DFT results

Formula & Space group & Method & Remark & Result \\
\hline
ordered Sn$_{0.25}$Ge$_{0.75}$Br$_{2}$ & R$\bar{3}$m, #166 & r2SCAN+rVV10 shifted to the HSE06 gap & - & direct-transition absorption onset at α = 1 × 10⁴ cm⁻¹ 3.07 eV; calculated optical absorption onset relative to E$_{g}$ 0.43 eV; direct-transition absorption onset at α = 10 × 10⁴ cm⁻¹ 3.78 eV; 589 nm absorption coefficient due to k-conserving transitions 0.00 per μm; theoretical maximum power conversion efficiency of a 0.5 μm thick solar cell from direct absorption 4.5 % \\
Ge1 Mn5 V6 & Immm, #71 & r²SCAN & - & mean Bader effective charge Q$_{B}$ of V 0.62 e; mean Bader effective charge Q$_{B}$ of Mn -0.51 e; mean Bader effective charge Q$_{B}$ of Ge -1.22 e \\
Co2 Ni1 Sc5 & I4/mcm, #140 & r²SCAN & - & μ$_{0M}$ 0.025 T; spin polarization of the density of states at the Fermi level 22 % \\
As1 Bi3 Te3 & P2$_{1}$/m, #11 & r2SCAN+rVV10 & - & K/G 1.57; speed of longitudinal sound waves 2.63 km/s; transverse speed of sound 1.54 km/s; average sound velocity 1.71 km/s; characteristic Debye temperature Θ 158 K; κ$_{L}$,min 0.31 W/m-K \\
Y2Ir3Cu & R-3m & r²SCAN & metallic, and in good metals electrons carry most of the heat & κ$_{el}$ at 300 K from the Wiedemann–Franz relation 19 W/m-K; K/G 2.63; speed of longitudinal sound waves 4.59 km/s; transverse speed of sound 2.31 km/s; average sound velocity 2.59 km/s; characteristic Debye temperature Θ 297 K; κ$_{L}$,min 0.76 W/m-K \\
sodium tetrachloropalladate & P4/ncc, #130 & r²SCAN & - & effective mass of conduction electrons within the a–b plane 1.1 m_e; electron effective mass along [001] 5.6 m_e \\
Cd1 Co1 F6 Li2 & R3, #146 & r2SCAN+U & - & avg. spin mag. moment per Co (own + induced) 3 Bohr magnetons \\
Cl1 F3 Pt1 Rb2 & Amm2, #38 & r²SCAN & - & electron effective mass 1.90 m_e \\